DFT results

Formula; Symmetry; System; Theory; Result
CNb2Te(100) slab; Imm2; 6.4 Å film; DFT (PBEsol); vacuum work function 3.77 eV
Al2NbNi(100) slab; I-4m2; 7.6 Å film; DFT-LDA; vacuum work function 3.92 eV
GST124(10-11) slab; R-3m; 7.3 Å film; DFT (PBEsol); surface energy per unit area 0.34 J/m²
InScNP; R3m; (11-20) surface, 3.8 Å film; DFT (PBE); ionisation energy 5.40 eV
AuKS; Cmcm; -; HSE06@PBE; "calculated widest band gap in the vicinity of the Fermi level 2.951 eV; calculated occupied-unoccupied gap 2.951 eV"
Mo5W2(001) slab; C2/m; 5.2 Å film; DFT (PBEsol); vacuum work function 3.96 eV
AuO4Sb; C2/c; -; MACE-MPA-0+D3(BJ) (machine-learned potential); cell volume per atom 16.9 Å3/atom
ordered W0.5Mo0.5S1.5Se0.5; P3m1; neutral W vacancy (V_W) (site 1 of 2), 36-atom cell, from the pure elements; PET-OMat-S+D3(BJ) (machine-learned potential); formation energy 5.88 eV
CsCl-type RuZr; -; Pd-for-Ru substitution (Pd_Ru), 1 in 16; DFT (r2SCAN); mean density of states in a window of roughly ±0.4 eV centred on EF 0.390 states/eV per atom
Ga3As2Sb; P3m1; (11-20) surface, 6.3 Å film; DFT (PBE); "mean nearest-neighbour distance 2.522 Å; film thickness (nucleus to nucleus) 4.978 Å; smallest interatomic separation 2.471 Å"
cubic STO; -; neutral Ti-on-Sr antisite defect (Ti_Sr), 35-atom cell, from the pure elements; MACE-MPA-0+D3(BJ) (machine-learned potential); formation energy 4.80 eV
AlGaInP3(11-20) slab; P3m1; 5.9 Å film; MS2; electron affinity (EA) 4.93 eV
Ag2Ga2SeS3; C2; -; MACE-MPA-0 (machine-learned potential); "ω_max(Γ) of the simulation cell 317.4 1/cm; enthalpy of mixing ΔH_mix from the I-42d end members AgGaS2 and AgGaSe2 5.449 meV/atom"
ordered In0.4Ga0.6P0.2As0.8; Cm; -; DFT (PBEsol); "cell length a 7.093 Å; lattice parameter b 4.095 Å; lattice constant c 16.91 Å"
In4GaAs5; Cm; neutral In vacancy (site 2 of 4), 30-atom cell, from the pure elements; PET-OMat-S (machine-learned potential); formation energy 2.96 eV
alpha-germanium(001) slab; -; 8.6 Å film, hydrogen-capped; DFT (PBE); surface energy referenced to the bulk and molecular H2 0.606 J/m²